Calculated properties

beta-Ga2O3 (#12), N atom occupying an O lattice site, threefold (two tetrahedral Ga neighbors) O site, charge -1, no free-carrier scattering, 1e20 defects/cm³, averaged over directions by r2SCAN + T-matrix and Boltzmann transport (remark: this method missed its lab check on dopants that give free carriers; the defect's scattering is probably a little low) -> lattice thermal conductivity at 200 K 30.2 W/(m K), lattice thermal conductivity at 400 K 13.1 W/(m K), lattice thermal conductivity at 600 K 8.45 W/(m K)
GaAs, Fe interstitial, charge +1, 3 unpaired electrons, no free-carrier scattering, 1e20 defects/cm³ by r2SCAN + T-matrix and Boltzmann transport (remark: this method missed its lab check on dopants that give free carriers; the defect's scattering is probably a little low; leaves out scattering by the defect's spin or reorientation) -> lattice thermal conductivity at 200 K 32.0 W/(m K), lattice thermal conductivity at 400 K 18.4 W/(m K), lattice thermal conductivity at 600 K 13.0 W/(m K)